DFT results

Crystal  Symmetry  Case  Theory  Remark  Specific surface energy [J/m2]  experimental value
(110)-oriented Y₄PtIn₃ surface  P4/mmm  5.0 Å film  HSE06  doubtful: it includes the strain energy of another functional's geometry  0.9  -
(100)-oriented AgCuAu₂Sn₂ surface  Immm  7.9 Å film  r2SCAN  -  0.7  -
Cr  Pm-3n  (001) surface, 12.9 Å film  HSE06  doubtful: it includes the strain energy of another functional's geometry  4.1  Cr (bcc, Im-3m): mean surface energy 2.32 J/m² (value for 0 K)
(110)-oriented TiTaW₂ surface  F-43m  6.7 Å film  HSE12s+SOC  doubtful: it includes the strain energy of another functional's geometry  3.0  -
(11-20)-oriented ScAgTe₂ surface  R3m  6.3 Å film  PET-OMAD-S+D3(BJ) (machine-learned potential)  -  0.8  -
(001)-oriented Sc₄CSn₂ surface  I4/mmm  22.2 Å film  PBEsol  -  0.7  -
(100)-oriented ordered Cd₀.₂Hg₀.₄Zn₀.₄Te surface  I-4m2  8.9 Å film  LDA  doubtful: it includes the strain energy of another functional's geometry  0.4  -
Sr2RhGa  R3m  (11-20) surface, 10.7 Å film  HSE06  doubtful: it includes the strain energy of another functional's geometry  0.7  -
(001)-oriented SrNiGe₂ surface  Cmcm  8.3 Å film  PBEsol  -  1.0  -
(101)-oriented Rb₂OsO₄ surface  I-42m  15.2 Å film  HSE06  -  0.1  -
(001)-oriented MgFeF₄ surface  C2/c  7.1 Å film  HSE06  -  0.5  -
(100)-oriented Y₂HfGa₂ surface  P4/mbm  18.2 Å film  PBEsol  -  1.7  -
(10-11)-oriented Co₄Pd surface  R-3m  6.6 Å film  SevenNet-l3i5 (machine-learned potential)  -  2.1  -
Pb2SSe  I41/amd  (110) surface, 8.5 Å film  LAK  doubtful: it includes the strain energy of another functional's geometry  0.2  -
GeSiCSn  Pmm2  (010) surface, 5.6 Å film  BEEF-vdW  doubtful: it includes the strain energy of another functional's geometry  1.0  -
VNiGe  P21/m  (001) surface, 6.7 Å film  LDA  doubtful: it includes the strain energy of another functional's geometry  1.7  -
Co2GaAl  Fm-3m  (110) surface, 10.0 Å film  PBEsol  -  2.1  -
BiInO3  Pna21  (100) surface, 11.9 Å film  r2SCAN  -  0.9  -
A-type Y2O3  P-3m1  (10-11) surface, 11.1 Å film  SevenNet-l3i5 (machine-learned potential)  -  1.5  Y2O3 (cubic, Ia-3): mean surface energy 1.66 J/m² (surface enthalpy)
(010)-oriented LaNi₂Zn₅ surface  Immm  7.2 Å film  BLYP  doubtful: it includes the strain energy of another functional's geometry  1.2  -
(11-20)-oriented Ta₃Se₄ surface  P6₃/m  10.0 Å film  r2SCAN  -  1.4  -
(11-20)-oriented PtAu₂ surface  P-3m1  5.7 Å film  PBEsol  -  1.6  -
(010)-oriented La₂ZnTiO₆ surface  P2₁/c  8.4 Å film  MACE-MPA-0 (machine-learned potential)  -  0.9  -
(001)-oriented Hf₄TaN₄ surface  I4/m  6.8 Å film  r2SCAN+SOC  -  1.8  -